bare Mo(110), reaction C4H10O3P* → C4H9* + HO3P* at a full inhibitor layer of butylphosphonic acid (bound by BuPO3H2 → PC4H10O3* + ½ H2; 5.9 per nm²), 1.54 nm² cell | r²SCAN+rVV10 (remark: this method missed its lab check on layers' densities and losses; a lower path may exist; a structure isn't fully relaxed; other bonds change too) | activation barrier: 5.67 eV
monoclinic hafnium dioxide (space group P21/c, #14), O-site C (CO), charge -1, spin 1/2, on the O site with 4 Hf at a mean 2.20 Å, about C1 symmetry, nucleus: O with 4 Hf at 2.12 to 2.29 Å, 2.68 Å from the atom with the most spin | HSE06 (remark: this charge is never the stable one) | net p spin on the atom (in its PAW sphere): 0.025 electrons
bare Cu(111) versus methylated amorphous SiO2 (a model of SiOCH), with 2.8 Si-CH3 and 1.4 OH per nm², initial uptake of pentakis(dimethylamido)tantalum with no inhibitor, precursor at 10 Pa | transition-state theory on r²SCAN+rVV10 (no better than guessing on published processes) (remark: this method missed its lab check on sticking probabilities; first steps on ideal surfaces, not a film's selectivity; one patch of a glass that a learned potential made; the slab may have a lower form; this approach missed its lab check on selectivity; uptake on Cu(111) may be too high) | log10 of the uptake rate on Cu(111) over that on SiOCH (150 °C): 0.0 | log10 of the uptake rate on Cu(111) over that on SiOCH (250 °C): 0.0 | log10 of the uptake rate on Cu(111) over that on SiOCH (350 °C): -0.2
WCl2(OH)⁻ formation by gas-phase elimination of atomic Cl from WCl3(OH)⁻ | ωB97M-V//ωB97X-D3(BJ) (remark: not checked against measurements; a ground state's spin is unsure) | dissociation energy at 0 K: 4.63 eV
Si0.5Ge0.5(100)(2×1) with two H per dimer (one on each atom), etch step (*Si)SiF3 + HF(g) + H2O(g) → *SiH + H2O(g) + SiF4(g) (HF breaking the last Si-Si back bond, with H2O as the proton's relay; once the site has reacted with 2 HF), at the Si initially coordinated to three F (1.58, 1.59, 1.59 Å) and one Si (2.33 Å), cleavage of its 2.33 Å bond, 1.22 nm² surface cell | r²SCAN+rVV10 (remark: this method missed its lab check on barriers; a higher saddle may lie on the way; may include the relief of strain in an etched pit; one random arrangement of the alloy; the saddle covers only a later part of the step; the saddle covers only part of the step) | reverse barrier (from the adsorbed products): 2.59 eV
a-InZnO (In:Zn = 1:2), Zn atom (bonded to 4 O at 1.98 to 2.11 Å), quenched, defect-free, sample ID 2 | r²SCAN with semicore states (remark: such values missed their lab check; a learned potential made the glass) | quadrupole coupling C_Q of ⁶⁷Zn: 28.0 MHz
a-GaZnO (Ga:Zn = 2:1), Ga atom (bonded to 6 O at 1.90 to 2.20 Å), quenched, defect-free, sample ID 2 | LAK on r²SCAN geometries (remark: such values missed their lab check; a learned potential made the glass) | quadrupole coupling C_Q of ⁷¹Ga: -18.2 MHz
gaseous SeMe(NHMe), name: methyl(methylamido)selenium | ωB97M-V without VV10//ωB97X-D3(BJ) | dipole moment: 2.06 D